Computed values

When a substitutional Li impurity at the Mo site (Li_Mo) in 2H-molybdenum ditelluride (P6₃/mmc) is calculated with DD-RSH-CAM (remark: a charge may not be stable), the lowest stable charge state q is -3 e.
When the Si interstitial (Siᵢ) in boron nitride (F4̄3m) is calculated with DD-RSH-CAM (remark: a lower state may be missing; the guest may have taken a host atom's site; this method missed its lab check), the lowest stable charge state q is -1 e.
When a substitutional P impurity at the S site (P_S) in Zn₄SeS₃ (P4̄3m) (alloy with an ordered atomic arrangement) is calculated with DD-RSH-CAM (remark: this method missed its lab check), the lowest stable charge state q is -1 e.
When interstitial Cr in HfZrO4 (P-1) (an ordered alloy) is calculated with DD-RSH-CAM (remark: a lower state may be missing; a charge may not be stable; the carriers may be the host's own; a further charge may be stable; this method missed its lab check), the lowest stable charge state q is -3 e.
We ran HSE on the Cr interstitial (Crᵢ) in Al₃GaP₄ (P4̄3m) (alloy with an ordered atomic arrangement) (remark: a lower state may be missing; this method missed its lab check) and found that its lowest stable charge state q is 0.00 e.
When Au at the Ce position in fluorite CeO₂ is calculated with r²SCAN with HSE06 band edges (remark: a lower state may be missing), the lowest stable charge state q is -3 e.
We ran DD-RSH-CAM on a substitutional Nb impurity at the B site (Nb_B) in Al₇BN₈ (Cm) (alloy with an ordered atomic arrangement) (remark: a charge may not be stable; the carriers may be the host's own) and found that its lowest stable charge state q is -3 e.
When Sr on W's site in 2H-WSe2 (P63/mmc) is calculated with HSE (remark: a further charge may be stable; a charge may not be stable), the lowest stable charge state q is -2 e.
We ran HSE on a substitutional Pt impurity at the Zn site (Pt_Zn) in Zn₃MgSe₄ (P4̄3m) (alloy with an ordered atomic arrangement) (remark: a charge may not be stable) and found that its lowest stable charge state q is -2 e.